Calculated properties

Calculations on the reaction O-H* + HBpin → O-B(pin)* + H2 (HBpin = pinacolborane) on amorphous SiO2 surface bearing 4.1 OH groups per nm² (1.45 nm² surface unit cell) with HSE06-D3(BJ)//r2SCAN+rVV10 (remark: r2SCAN+rVV10 missed its lab check on barriers; one patch of a glass that a learned potential made; the slab has a lower form) yield a barrier height measured from the adsorbed state of 1.38 eV and a transition-state energy referenced to the reactants at infinite separation of 0.31 eV.
Calculations on the reaction GeCl4(g) + H* → GeCl3* + HCl(g) (exchange with a surface group; the two bonds swap partners) at a surface Si atom on H-Si(110) surface (1.25 nm² surface cell) with rev-vdW-DF2//r2SCAN+rVV10 (remark: not checked against measurements) yield an intrinsic activation energy (adsorbed state to transition state) of 2.14 eV, an E(TS) − E(separated reactants) of 1.80 eV, a ΔE‡_rev (adsorbed products → TS) of 2.12 eV and an effective activation barrier E_eff (maximum height of any state above any preceding state, desorption included) of 2.14 eV.